Simulation summary

Within DFT-HSE06, MgBe5S2Te4 (P3m1, trigonal) ([0001] axis strained uniaxially by +3%) (remark: without LO-TO splitting) is found to have a highest-frequency Γ mode without LO–TO splitting of 589 cm^-1.